r²SCAN predicts that indium tantalum sulfide (In3TaS4) in I-43m, No. 217 has a net magnetic moment μ of 0.00 μ_B/atom.